Calculated properties

- 6-layer stack of BN in Ab Ca Ab Bc Ca Ab stacking, sites lettered from the bottom, anions in capitals: r2SCAN+rVV10 (remark: not checked against measurements) valence band maximum with respect to the top-side vacuum level, at 0.95 of the Γ→K distance -5.645 eV, VBM weight on layer 1 from the bottom 14 %, VBM weight on layer 2 from the bottom 79 %, VBM weight on layer 3 from the bottom 7 %, VBM weight on layer 4 from the bottom 0.00 %, VBM weight on layer 5 from the bottom 0.00 %
- bilayer of α-In2Se3-type Al2Se3 (fourfold side up) on α-In2Se3-type Al2Se3 (fourfold side down) in AbBcA BcAaB stacking, sites lettered from the bottom, anions in capitals: r2SCAN+rVV10 (remark: not checked against measurements) valence band edge relative to the vacuum level above the top surface (at 0.24 of the distance from Γ to M) -4.887 eV, VBM weight on layer 1 from the bottom 50 %, VBM weight on layer 2 from the bottom 50 %, conduction band minimum at M relative to the top vacuum level -2.941 eV, projected weight of the lowest-energy conduction band state on layer 1 from the bottom 50 %, projected weight of the lowest-energy conduction band state on layer 2 from the bottom 50 %
- one-monolayer-thick NbOI2 nanosheet adopting the NbOI2 structure type, at +4% strain along the metal-oxygen chain axis with the other axis held, relaxed from a polar start: PBEsol (remark: not checked against measurements) valence band edge referenced to the upper vacuum level -5.250 eV, conduction band edge with respect to the vacuum level above the slab -4.173 eV
- a parallel bilayer of CdI2-type ZnBr2 on SnSe2 in AbC AbC stacking, sites lettered from the bottom, anions in capitals, strained to a common lattice: rev-vdW-DF2 (remark: not checked against measurements) valence band edge referenced to the upper vacuum level -5.951 eV, conduction band edge with respect to the vacuum level above the slab -5.277 eV